SrSi6N8 in Imm2, phosphorus on the nitrogen site, site 4c at 0.21 0 0.56, in the growth that favours it most | r²SCAN with HSE06 band edges | energy of defect formation with the Fermi level at the gap centre: 1.79 eV
ordered ZnGe0.5Si0.5N2 in I-4, oxygen on the nitrogen site, in equilibrium with the phases into which the crystal would decompose | r²SCAN with HSE06 band edges (remark: further charges may be stable) | energy of defect formation with the Fermi level at the gap centre: 0.24 eV
Ba6SrZr(BO3)6 in R-3, silicon on the boron site, in the growth that favours it most | r²SCAN with HSE06 band edges (remark: further charges may be stable) | energy of defect formation with the Fermi level at the gap centre: 0.24 eV
lead(II) titanate in C2/c, hydrogen at an interstitial site, in the growth that favours it most | r²SCAN with HSE06 band edges | energy of defect formation with the Fermi level at the gap centre: 0.11 eV